According to r2SCAN+rVV10, Bi4Pd3CaSr2 [No. 115] has a λ at the reflectance dip of 610 nm and a reflectivity at the dip wavelength of 35 %.
According to r2SCAN+rVV10, Y5SiBi4 [I4/m] has a λ at the reflectance dip of 520 nm and a reflectivity at the dip wavelength of 33 %.
At the DFT-r2SCAN level, In2Ca2Sr2N [No. 141] shows a λ at the reflectance dip of 550 nm and a reflectivity at the dip wavelength of 43 %.
At the DFT-r2SCAN level, V4GeC2P [No. 187] shows a λ at the reflectance dip of 420 nm and a reflectivity at the dip wavelength of 41 %.
At the DFT-r2SCAN level, Mg5Zr [P-1] shows a λ at the reflectance dip of 560 nm and a reflectivity at the dip wavelength of 63 %.
According to r2SCAN+rVV10, Bi12Rh4Ca [No. 204] has a λ at the reflectance dip of 400 nm and a reflectivity at the dip wavelength of 54 %.
At the DFT-r2SCAN level, Pt2Ti2Y [No. 139] shows a λ at the reflectance dip of 700 nm and a reflectivity at the dip wavelength of 47 %.
According to DFT-r2SCAN, ZnTi3CN [No. 164] has a λ at the reflectance dip of 520 nm and a reflectivity at the dip wavelength of 48 %.
According to DFT-r2SCAN, Rh3NpH [No. 221] has a λ at the reflectance dip of 480 nm and a reflectivity at the dip wavelength of 37 %.
At the DFT-r2SCAN level, Cu2ScYGe2 [No. 164] shows a λ at the reflectance dip of 400 nm and a reflectivity at the dip wavelength of 36 %.
According to DFT-r2SCAN, Bi2RhSc6 [No. 189] has a λ at the reflectance dip of 550 nm and a reflectivity at the dip wavelength of 37 %.
According to DFT-r2SCAN, Sc6Ge2PTe3 [No. 12] has a λ at the reflectance dip of 500 nm and a reflectivity at the dip wavelength of 35 %.
At the DFT-r2SCAN level, ZrScAs2 [No. 166] shows a λ at the reflectance dip of 750 nm and a reflectivity at the dip wavelength of 33 %.
According to DFT-r2SCAN, Al4CuPd3 [No. 146] has a λ at the reflectance dip of 570 nm and a reflectivity at the dip wavelength of 44 %.
According to DFT-r2SCAN, Ga4Pt2PdBa [No. 166] has a λ at the reflectance dip of 420 nm and a reflectivity at the dip wavelength of 33 %.
At the DFT-r2SCAN level, Ga4ZnAu3Ca2 [No. 115] shows a λ at the reflectance dip of 680 nm and a reflectivity at the dip wavelength of 58 %.
According to DFT-r2SCAN, Ti2BiS [R-3m] has a λ at the reflectance dip of 520 nm and a reflectivity at the dip wavelength of 49 %.
At the DFT-r2SCAN level, RhCaB4 [No. 65] shows a λ at the reflectance dip of 420 nm and a reflectivity at the dip wavelength of 41 %.
According to DFT-r2SCAN, AgCu3Ba2As4 [No. 115] has a λ at the reflectance dip of 590 nm and a reflectivity at the dip wavelength of 26 %.
At the DFT-r2SCAN level, Sn2Ti4N [No. 139] shows a λ at the reflectance dip of 580 nm and a reflectivity at the dip wavelength of 44 %.
According to DFT-r2SCAN, Al2Y6C [No. 225] has a λ at the reflectance dip of 500 nm and a reflectivity at the dip wavelength of 44 %.
According to DFT-r2SCAN, PtAuZn6 [R-3m] has a λ at the reflectance dip of 460 nm and a reflectivity at the dip wavelength of 61 %.
At the DFT-r2SCAN level, AlNbTiC [No. 164] shows a λ at the reflectance dip of 530 nm and a reflectivity at the dip wavelength of 42 %.
At the DFT-r2SCAN level, Sn2ZnPdCa [No. 119] shows a λ at the reflectance dip of 630 nm and a reflectivity at the dip wavelength of 42 %.
At the DFT-r2SCAN level, ordered In0.8Ga0.2Sn [No. 65] shows a λ at the reflectance dip of 670 nm and a reflectivity at the dip wavelength of 85 %.
At the DFT-r2SCAN level, CaLaAu2 [Amm2] shows a λ at the reflectance dip of 420 nm and a reflectivity at the dip wavelength of 33 %.
According to DFT-r2SCAN, Au3LaCa2 [No. 123] has a λ at the reflectance dip of 450 nm and a reflectivity at the dip wavelength of 27 %.
According to DFT-r2SCAN, AuAgTi2 [No. 51] has a λ at the reflectance dip of 460 nm and a reflectivity at the dip wavelength of 45 %.
At the DFT-r2SCAN level, Ru2SrSb2 [No. 139] shows a λ at the reflectance dip of 440 nm and a reflectivity at the dip wavelength of 34 %.
At the DFT-r2SCAN level, BiInAu2 [No. 166] shows a λ at the reflectance dip of 500 nm and a reflectivity at the dip wavelength of 75 %.
At the DFT-r2SCAN level, Ga2Au4AgLa [No. 166] shows a λ at the reflectance dip of 510 nm and a reflectivity at the dip wavelength of 60 %.
According to DFT-r2SCAN, AlIrSr [No. 57] has a λ at the reflectance dip of 670 nm and a reflectivity at the dip wavelength of 49 %.